Simulation summary

- SrAgCu2 intermetallic [R3m], (11-20) surface plane, 6.4 Å thick film: PET-MAD-S 1.6 (machine-learned potential) surface energy per unit area 0.94 J/m^2
- barium chromium nitride Ba3CrN3 [P63/m], point defect C_N, 1 in every 12 substituted: r2SCAN meta-GGA substitution energy 2.31 eV
- magnesium rhodium aluminum silicide Mg3RhAl3Si2 [P31m]: HSE06 hybrid DFT D(E) averaged from about 0.4 eV below to about 0.4 eV above EF 0.293 states/eV per atom
- calcium zirconium oxide Ca2Zr3O8 [C2/m], (100) surface plane, 5.2 Å thick film: r2SCAN meta-GGA surface energy per unit area 0.82 J/m^2
- TiPd2 intermetallic [I4/mmm]: EAM (force field) (remark: doubtful: it relaxed to a cell whose proportions differ from the given one's by over 8%) volume 16.3 Å³ per atom
- CoSn2 intermetallic [I4/mcm], (100) surface plane, 9.4 Å thick film: GAM (remark: doubtful: it includes the strain energy of another functional's geometry) surface energy per unit area 1.24 J/m^2
- Zr3Mo2 intermetallic [I4/mmm]: r2SCAN meta-GGA crystallographic density Dx 7.858 g/cm^3, avg. NN distance rNN 2.839 Å, average nearest-neighbor distance around Mo (CN = 8) 2.882 Å
- rock-salt KBr, (001) surface plane, 9.8 Å thick film: mTASK ionisation energy 6.31 eV; vs measured: KBr (Fm-3m): ionisation energy 8.37 eV (photoelectric threshold)
- IrPtNi2Al4 intermetallic [I4mm], (100) surface plane, 8.1 Å thick film: HSE06 hybrid DFT (remark: doubtful: it includes the strain energy of another functional's geometry) surface energy per unit area 1.67 J/m^2
- niobium molybdenum tin sulfide NbMoSn2S8 [Pmm2], point defect Ga_Sn (site 2 of 2), 1 in every 4 substituted: rVV10 D(E) averaged from about 0.4 eV below to about 0.4 eV above EF 0.584 states/eV per atom
- BaZn2Al intermetallic [R-3m], (11-20) surface plane, 8.8 Å thick film: HSE12s (remark: doubtful: it includes the strain energy of another functional's geometry) surface energy per unit area 0.62 J/m^2
- PtAu3 [I4/mmm], (100) surface, 10.3 Å film: GGA-PBEsol electron work function 5.43 eV
- MgLi2SiS4 [I-42m]: HSE06 hybrid DFT calculated band gap Eg 4.33 eV
- MgLaPd2 [R-3m]: r2SCAN+SOC D(E) averaged from about 0.4 eV below to about 0.4 eV above EF 0.439 states/eV per atom
- calcium magnesium sulfide CaMgS2 [Cmcm], (001) surface plane, 16.4 Å thick film: rSCAN electron affinity χ 1.76 eV
- Cu2Sb-type MnAlGe, point defect Li_Al, 1 in every 8 substituted: rVV10 (remark: doubtful: it includes the strain energy of another functional's geometry) substitution energy -0.23 eV
- SrPtGa3 intermetallic [Cmcm], (100) surface plane, 12.6 Å thick film: rev-vdW-DF2 electron work function 4.09 eV
- ordered Sn0.5Ge0.5 [P63mc], (10-10) surface plane, 11.2 Å film with H-terminated surfaces: HSE06 hybrid DFT calculated band gap Eg 0.94 eV
- Nb5Pd4Au [P4/mmm], (101) surface, 11.1 Å film: HSE06 hybrid DFT (remark: doubtful: it includes the strain energy of another functional's geometry) surface energy per unit area 2.33 J/m^2
- Pd5Zn intermetallic [P-62m]: r2SCAN meta-GGA calculated band gap Eg 0.00 eV
- Bi5SbTe9 [P3m1], point defect Zr_Bi (site 4 of 5), 1 in every 15 substituted: r2SCAN+D3(BJ) unit-cell parameter a 4.371 Å, cell parameter along the c axis 31.22 Å, mean dopant-site bond length (CN = 6) 2.962 Å, ΔV_atom/V_atom -0.617 %
- Be2Zn3SSe4 [Cm]: r2SCAN meta-GGA calculated widest band gap in the vicinity of the Fermi level 2.796 eV, calculated highest occupied to lowest unoccupied eigenvalue gap 2.796 eV
- MgPd4Zn2Ga intermetallic [P4/mmm], neutral point defect V_Zn (next to 4 Ga and 8 Pd), supercell of 32 atoms: HSE06 hybrid DFT D(E) averaged from about 0.4 eV below to about 0.4 eV above EF 0.234 states/eV per atom
- Cr3Co intermetallic, (001)-oriented slab, around 8 Å thick, {110} surface in the parent cubic setting: r2SCAN meta-GGA (remark: doubtful) D(E) averaged from about 0.2 eV below to about 0.2 eV above EF 0.898 states/eV per atom, near-EF spin polarization 41.21 %, largest single-site spin moment (m_max) 2.776 Bohr magnetons
- Ta8Se3S [I4mm]: MACE-MPA-0 (machine-learned potential) (remark: doubtful: it includes the strain energy of another functional's geometry) alloy formation enthalpy from the P4/nmm parent compounds Ta2Se and Ta2S 2.798 meV per atom
- GaAl2PSb2 [Cm], (010) surface plane, 6.3 Å thick film: HSE06 hybrid DFT ionisation energy 5.45 eV
- ThSiSe [I4/mmm], point defect In_Si, 1 in every 10 substituted: GAM (remark: doubtful) D(E) averaged from about 0.4 eV below to about 0.4 eV above EF 0.313 states/eV per atom
- ordered Sb2S0.5Te2.5, point defect P_Te (site 3 of 3) in a sheet, 1 in every 10 substituted: GAM (remark: doubtful) total magnetic moment per cell 0.996 Bohr magnetons
- La4Sn2O [I4/mmm], (100) surface, 4.8 Å film: r2SCAN+D3(BJ)-ATM electron work function 2.84 eV
- lithium rhenium nitride Li5ReN4 [Pmmn], (010) surface plane, 6.7 Å thick film: HSE06 hybrid DFT electron affinity χ 1.33 eV
- Pd5AuCu2 intermetallic [I4/mmm], neutral point defect V_Au, supercell of 32 atoms: r2SCAN+rVV10+SOC D(E) averaged from about 0.4 eV below to about 0.4 eV above EF 0.840 states/eV per atom
- cesium cadmium tin chloride Cs2CdSnCl6 [Fm-3m], point defect S_Cl, 1 in every 18 substituted: r2SCAN meta-GGA unit-cell parameter a 10.75 Å, mean dopant-site bond length (CN = 2) 2.487 Å, ΔV_atom/V_atom -2.189 %